Computed values

Calculations on trigonal Rb3Cd2ZnF9 (space group P-3m1) with r2SCAN with spin–orbit coupling yield a valence spin splitting of 0.00 meV, a valence spin splitting coefficient α of 0.00 eV Å, a conduction spin splitting of 0.00 meV and a conduction spin splitting coefficient α of 0.00 eV Å.
Calculations on orthorhombic CsAgF2 (space group Cmcm) with r2SCAN with spin–orbit coupling yield a valence spin splitting of 0.00 meV, a valence spin splitting coefficient α of 0.00 eV Å, a conduction spin splitting of 0.00 meV and a conduction spin splitting coefficient α of 0.00 eV Å.
Calculations on monoclinic RaSn2O2(OH)2 (space group P2_1/m) with r2SCAN with spin–orbit coupling yield a valence spin splitting of 0.00 meV, a valence spin splitting coefficient α of 0.00 eV Å, a conduction spin splitting of 0.00 meV and a conduction spin splitting coefficient α of 0.00 eV Å.
Calculations on Na3Sr2PaSe6 (space group C2/m) with r2SCAN with spin–orbit coupling yield a valence spin splitting of 0.00 meV, a valence spin splitting coefficient α of 0.00 eV Å, a conduction spin splitting of 0.00 meV and a conduction spin splitting coefficient α of 0.00 eV Å.
Calculations on monoclinic K2HgSe2 (space group C2/m) with r2SCAN with spin–orbit coupling yield a valence spin splitting of 0.00 meV, a valence spin splitting coefficient α of 0.00 eV Å, a conduction spin splitting of 0.00 meV and a conduction spin splitting coefficient α of 0.00 eV Å.
Calculations on triclinic C16H18OS (space group P-1) with r2SCAN with spin–orbit coupling yield a valence spin splitting of 0.00 meV, a valence spin splitting coefficient α of 0.00 eV Å, a conduction spin splitting of 0.00 meV and a conduction spin splitting coefficient α of 0.00 eV Å.
Calculations on orthorhombic Nb2Ni3S8 (space group Pbam) with r2SCAN with spin–orbit coupling yield a valence spin splitting of 0.00 meV, a valence spin splitting coefficient α of 0.00 eV Å, a conduction spin splitting of 0.00 meV and a conduction spin splitting coefficient α of 0.00 eV Å.
With r2SCAN with spin–orbit coupling, we obtain for orthorhombic K3Al2Bi3 (space group Cmcm) a valence spin splitting of 0.00 meV, a valence spin splitting coefficient α of 0.00 eV Å, a conduction spin splitting of 0.00 meV and a conduction spin splitting coefficient α of 0.00 eV Å.
Calculations on monoclinic SrCaMg2Cl8 (space group P2/m) with r2SCAN with spin–orbit coupling yield a valence spin splitting of 0.00 meV, a valence spin splitting coefficient α of 0.00 eV Å, a conduction spin splitting of 0.00 meV and a conduction spin splitting coefficient α of 0.00 eV Å.
Calculations on monoclinic RuC3O3Br2 (space group C2/m) with r2SCAN with spin–orbit coupling yield a valence spin splitting of 0.00 meV, a valence spin splitting coefficient α of 0.00 eV Å, a conduction spin splitting of 0.00 meV and a conduction spin splitting coefficient α of 0.00 eV Å.
Calculations on monoclinic Cs2YScTe4 (space group P2/m) with r2SCAN with spin–orbit coupling yield a valence spin splitting of 0.00 meV, a valence spin splitting coefficient α of 0.00 eV Å, a conduction spin splitting of 0.00 meV and a conduction spin splitting coefficient α of 0.00 eV Å.
With r2SCAN with spin–orbit coupling, we obtain for monoclinic LiAgF4 (space group C2/m) a valence spin splitting of 0.00 meV, a valence spin splitting coefficient α of 0.00 eV Å, a conduction spin splitting of 0.00 meV and a conduction spin splitting coefficient α of 0.00 eV Å.
Calculations on monoclinic SrBe6ON4 (space group C2/c) with r2SCAN with spin–orbit coupling yield a valence spin splitting of 0.00 meV, a valence spin splitting coefficient α of 0.00 eV Å, a conduction spin splitting of 0.00 meV and a conduction spin splitting coefficient α of 0.00 eV Å.
With r2SCAN with spin–orbit coupling, we obtain for C30H26N12S2 (space group P-1) a valence spin splitting of 0.00 meV, a valence spin splitting coefficient α of 0.00 eV Å, a conduction spin splitting of 0.00 meV and a conduction spin splitting coefficient α of 0.00 eV Å.
With r2SCAN with spin–orbit coupling, we obtain for KCdClF2 (space group P4/mmm) a valence spin splitting of 0.00 meV, a valence spin splitting coefficient α of 0.00 eV Å, a conduction spin splitting of 0.00 meV and a conduction spin splitting coefficient α of 0.00 eV Å.
With r2SCAN with spin–orbit coupling, we obtain for monoclinic BaCuScSe3 (space group P2_1/m) a valence spin splitting of 0.00 meV, a valence spin splitting coefficient α of 0.00 eV Å, a conduction spin splitting of 0.00 meV and a conduction spin splitting coefficient α of 0.00 eV Å.
With r2SCAN with spin–orbit coupling, we obtain for RbSrMgBr5 (space group C2/c) a valence spin splitting of 0.00 meV, a valence spin splitting coefficient α of 0.00 eV Å, a conduction spin splitting of 0.00 meV and a conduction spin splitting coefficient α of 0.00 eV Å.
Calculations on monoclinic C10H10BaO8S2 (space group C2/c) with r2SCAN with spin–orbit coupling yield a valence spin splitting of 0.00 meV, a valence spin splitting coefficient α of 0.00 eV Å, a conduction spin splitting of 0.00 meV and a conduction spin splitting coefficient α of 0.00 eV Å.
With r2SCAN with spin–orbit coupling, we obtain for triclinic LiLa5Si4ON10 (space group P1) a valence spin splitting of 6 meV and a conduction spin splitting of 2 meV.
Calculations on Fr2LiAsO4 (space group Cmc21) with r2SCAN with spin–orbit coupling yield a valence spin splitting of 5 meV, a valence spin splitting coefficient α of 0.11 eV Å and a conduction spin splitting of 0.00 meV.
Calculations on Cs2S5 (space group P212121) with r2SCAN with spin–orbit coupling yield a valence spin splitting of 10 meV and a conduction spin splitting of 1 meV.
With r2SCAN with spin–orbit coupling, we obtain for K2SrPbF8 (space group P2/m) a valence spin splitting of 0.00 meV, a valence spin splitting coefficient α of 0.00 eV Å, a conduction spin splitting of 0.00 meV and a conduction spin splitting coefficient α of 0.00 eV Å.
Calculations on triclinic In2SnSe5 (space group P1) with r2SCAN with spin–orbit coupling yield a valence spin splitting of 20 meV, a valence spin splitting coefficient α of 0.25 eV Å, a conduction spin splitting of 0.00 meV and a conduction spin splitting coefficient α of 0.12 eV Å.
With r2SCAN with spin–orbit coupling, we obtain for KNaSi2O5 (space group P21/c) a valence spin splitting of 0.00 meV, a valence spin splitting coefficient α of 0.00 eV Å, a conduction spin splitting of 0.00 meV and a conduction spin splitting coefficient α of 0.00 eV Å.